First-principles data

Si7CGe6 (P1), neutral Si vacancy (site 5 of 7), 28-atom cell, from the pure elements by PBEsol (remark: doubtful: it includes the strain energy of another functional's geometry) => formation energy 2.37 eV
In2Ga3N5 (Cm), neutral N vacancy (site 3 of 5), 30-atom cell, from the pure elements by LDA (remark: doubtful: it includes the strain energy of another functional's geometry) => formation energy 1.71 eV
orthorhombic W4Ge3Si5 (No. 38), point defect V_{Si}^× (next to 1 Ge, 4 Si and 5 W), 24-atom cell, chemical potentials of the pure elements by BLYP (remark: doubtful: it includes the strain energy of another functional's geometry) => formation energy 0.95 eV
rhombohedral InGaNSb (No. 160), point defect Ga_{In}^×, 28-atom cell, chemical potentials of the pure elements by PBEsol => formation energy 0.16 eV